Calculated properties

r²SCAN+rVV10 predicts that SrMn2Sb2 (P-3m1) has a largest atomic spin magnetic moment of 4.361 μ_B.
DFT (r2SCAN) predicts that substitutional Sb on the vanadium site in MgV2O4 (No. 141) (on 1 of 8 sublattice sites) has a largest atomic spin magnetic moment of 1.912 μ_B.
HISS gives RhAg2F8(100) surface (No. 12) (14.5 Å thick film) a largest atomic spin magnetic moment of 0.744 μ_B.
DFT-LDA gives Zn2Cr3GaSe8 (No. 166) (remark: not the ground state) a largest atomic spin magnetic moment of 2.735 μ_B.
DFT (r2SCAN) predicts that Rb4MnBr6 (No. 167) has a largest atomic spin magnetic moment of 4.641 μ_B.
DFT-LDA gives Cs2CaMnF6 (No. 225) a largest atomic spin magnetic moment of 4.856 μ_B.
hybrid DFT (HSE06) gives Ca2RhF8(001) surface (No. 12) (8.5 Å thick film) a largest atomic spin magnetic moment of 0.666 μ_B.
hybrid DFT (HSE06) predicts that substitutional Zn on the In site in InSn2Br5 (No. 69) (on 1 of 4 sublattice sites) has a largest atomic spin magnetic moment of 0.420 μ_B.
DFT (r2SCAN) gives Ba2TbSbO6 (No. 225) a largest atomic spin magnetic moment of 5.801 μ_B.
DFT (PBEsol) gives Sr6Ru3O14 (No. 143) (remark: not the ground state) a largest atomic spin magnetic moment of 1.573 μ_B.
DFT (PBEsol) predicts that HfTiAu10Zn8 (I4/mmm) (remark: doubtful: two programs disagree under PBEsol) has a largest atomic spin magnetic moment of 0.749 μ_B.
MGGAC gives CsVI3 (No. 194) (remark: not the ground state) a largest atomic spin magnetic moment of 2.704 μ_B. In the lab, it shows an ordered moment of 1.6 μB (CsNiCl3 type, for V, extrapolated to 0 K).
PBEsol+U predicts that CaVF5 (No. 15) has a largest atomic spin magnetic moment of 1.858 μ_B.
N12 gives NaMoIn2F6 (No. 123) a largest atomic spin magnetic moment of 2.476 μ_B.
B3PW91 gives NbSb13Te21 (No. 146) a largest atomic spin magnetic moment of 1.424 μ_B.
r²SCAN+D3(BJ) predicts that the neutral Cu interstitial in SrSiV2O8 (No. 147) (36-atom supercell) (remark: doubtful: the result may have an error that comes from the set-up or the analysis) has a largest atomic spin magnetic moment of 0.239 μ_B.